First-principles data

Within r2SCAN, Sc2PbTiO6 [R3] is found to have a cell length a of 5.437 angstrom, a c-axis lattice parameter of 14.58 angstrom, a density of 5.885 g/cm^3 and an average distance from each atom to its closest neighbor of 2.039 angstrom.

Within HSE06, Na2InGaTe4 [I-42m] is found to have an enthalpy of formation of -0.7 eV/atom.